First-principles data

Task: estimate the r²SCAN result for a bismuth-for-silicon substitution (site 1 of 2) in two-layer pseudowollastonite (CaO3Si) (space group #15) (1 in every 6 substituted).
Answer: calculated largest gap near EF 2.050 eV and calculated HOMO-LUMO gap 1.392 eV